Relaxed structures from a DFT study of the ligand transfer F* + SiCl4 → Cl* + SiFCl3, which hands Cl to the added Zr atom (originally bonded to 6 F; already with 1 Cl in place of as many F) on β-ZrF4(100) with one added ZrF4 unit

They can include metastable forms and reference structures, such as a clean host or a free molecule. Learned potentials proposed many of the starting structures, and made any amorphous part.

A slab (Cl5F131SiZr33), relaxed in r2SCAN+rVV10 with the first 54 atoms held:
170
Lattice="12.5928 0 0 3.1541 12.1914 0 0 0 30" pbc="T T F"
F 8.293 0.229 6.013
F 3.203 1.425 6
F 3.574 6.325 6.014
F 11.076 7.521 6
F 10.513 4.226 6.604
F 6.764 6.041 6.618
F 5.794 10.322 6.604
F 14.638 12.137 6.617
F 1.495 4.386 6.896
F 9.369 10.482 6.896
F 5.878 0.895 7.079
F 13.751 6.991 7.079
F 4.005 3.724 7.285
F 11.879 9.819 7.285
Zr 4.113 1.719 7.613
Zr 2.83 5.574 7.57
Zr 11.987 7.815 7.613
Zr 10.704 11.67 7.57
F 10.845 2.102 8.087
F 6.126 8.197 8.088
F 8.74 5.354 8.188
F 4.021 11.45 8.188
F 11.486 5.972 8.32
F 6.767 12.068 8.32
F 4.787 5.819 8.4
F 12.66 11.915 8.4
Zr 11.532 0.152 8.48
Zr 10.416 4.125 8.471
Zr 6.812 6.248 8.48
Zr 5.697 10.221 8.471
F 7.436 0.999 9.049
F 2.662 2.151 9
F 2.717 7.094 9.049
F 10.536 8.247 9.001
F 0.376 1.393 9.327
F 5.309 2.244 9.284
F 8.855 3.015 9.265
F 12.305 3.808 9.312
F 6.688 4.335 9.289
F 8.249 7.488 9.327
F 13.182 8.34 9.285
F 4.135 9.111 9.265
F 7.586 9.904 9.312
F 14.561 10.431 9.289
F 2.225 4.56 9.396
F 10.1 10.656 9.396
F 10.72 0.757 10.428
Zr 7.088 2.545 10.386
Zr 1.327 2.974 10.4
F 10.132 5.055 10.414
F 6.001 6.853 10.428
Zr 2.369 8.641 10.386
Zr 9.201 9.069 10.4
F 5.413 11.15 10.414
F 14.076 7.051 11.433
F 9.707 7.296 11.443
F 10.999 9.425 11.441
F 6.194 0.98 11.459
F 1.841 1.195 11.457
F 8.64 1.626 11.483
F 3.1 3.363 11.489
F 5.614 3.495 11.545
F 8.034 4.031 11.469
F 3.927 7.742 11.51
F 3.318 10.141 11.478
F 8.666 10.743 11.529
F 12.288 2.457 11.564
F 13.417 4.631 11.57
F 7.551 8.557 11.554
F 13.511 9.585 11.559
Zr 9.383 5.388 12.332
F 7.49 6.174 12.319
F 12.228 0.098 12.355
Zr 10.608 1.469 12.362
F 10.298 3.485 12.367
Zr 5.891 7.559 12.371
F 5.582 9.595 12.415
Zr 4.67 11.485 12.352
F 5.084 5.701 12.811
F 11.393 5.68 12.762
F 6.676 11.806 12.775
F 13.001 11.786 12.764
F 10.591 11.319 12.987
F 12.457 7.893 13.146
Zr 12.162 9.928 13.129
F 4.63 1.793 13.204
Zr 4.302 3.806 13.17
F 2.684 5.18 13.224
Zr 13.391 5.998 13.186
Zr 8.697 12.085 13.167
F 9.385 6.755 13.926
F 2.215 7.439 13.858
F 1.492 0.609 13.991
F 9.288 1.801 13.965
F 2.608 2.799 13.962
F 6.279 3.63 14.02
F 8.666 4.349 14.023
F 4.635 7.944 14.047
F 7.128 7.909 14.034
F 10.507 9.019 13.958
F 8.373 10.175 14.007
F 6.914 1.205 14.066
F 11.799 1.854 14.082
F 13.052 4.051 14.067
F 13.998 9.76 14.139
F 3.886 10.402 14.076
F 4.881 0.194 15.144
Zr 0.974 2.308 15.127
Zr 7.848 2.759 15.142
F 4.197 4.427 15.131
F 12.789 6.313 15.109
Zr 8.882 8.392 15.105
Zr 3.061 8.794 15.123
F 11.91 10.896 15.064
F 10.616 7.614 16.004
F 9.634 3.156 16.117
F 3.529 6.919 16.086
F 0.207 0.689 16.243
F 2.656 1.417 16.201
F 6.076 2.292 16.249
F 1.937 3.79 16.237
F 14.029 8.207 16.219
F 7.319 9.169 16.226
F 9.7 10.008 16.229
F 8.272 0.968 16.263
F 8.22 6.852 16.327
F 15.059 10.415 16.427
F 12.175 3.084 16.492
F 7.455 4.324 16.453
F 4.647 9.162 16.494
Zr 4.532 1.18 17.037
Zr 3.359 5.1 17.048
Zr 11.18 11.208 16.982
F 12.116 9.397 17.061
F 5.416 5.515 17.151
Zr 12.394 7.252 17.183
F 6.829 11.466 17.201
F 14.072 5.906 17.311
F 6.279 0.04 17.437
F 11.493 5.424 17.363
F 4.066 3.16 17.479
F 13.089 11.762 17.638
Zr 6.104 9.699 17.906
Zr 15.161 11.814 17.9
Zr 10.719 3.482 17.979
Zr 7.322 5.807 17.964
F 4.501 11.207 18.034
F 6.237 7.641 18.069
F 9.176 4.874 18.206
F 11.771 1.525 18.459
F 10.714 7.733 18.51
F 9.333 2.306 18.598
F 8.064 9.672 18.665
F 13.23 7.718 18.805
F 10.627 10.452 18.784
F 4.358 1.038 18.917
F 3.472 5.336 18.908
F 8.443 7.105 19.118
F 6.713 4.806 19.434
F 11.562 3.951 19.602
F 14.925 10.996 19.571
F 5.618 9.629 19.72
Zr 9.578 8.79 19.867
Cl 7.215 1.367 20.593
F 9.063 10.978 20.729
Cl 11.474 8.874 21.244
Si 6.118 0.08 21.675
Cl 8.172 8.309 21.699
Cl 4.293 0.766 22.113
Cl 10.245 11.662 23.312
